HfZrSn2S8 (space group Pm)
functional: r²SCAN+D3(BJ)
hole eff. mass (directional harmonic avg.): 0.780 m_e

Zn5Se2Te3 (space group R3m)
functional: PET-MAD-S 1.6+D3(BJ) (machine-learned potential)
GH: 26.99 GPa
Young's modulus (Voigt–Reuss–Hill average): 69.34 GPa
elastic modulus C11: 94.34 GPa
elastic modulus C12: 35.35 GPa
elastic modulus C13: 29.82 GPa
elastic modulus C33: 104.3 GPa